First-principles data

formula & case & method & remark & base-10 logarithm of the per-bond Eyring rate in s⁻¹ at 80 °C and an etchant concentration of 1 mol L⁻¹ \\
\hline
cleavage of the Nb–O bond by aqueous F⁻ in the NbO(OH)2-ONbO(OH)2 cluster model of Nb2O5 & 3 further explicit waters, etchant at 1 mol/L, a path on which the metal first binds the new group & ωB97M-V/C-PCM//B3LYP-D4 & this method missed its lab check; the change with temperature is unreliable; the metal has fewer neighbors than in many solids, so may react far more easily than its film; the metal may hold too few waters; ωB97M-V's barriers on metals are below measured ones; forms with a further bridge, which can be much lower, were left out & 2.9 \\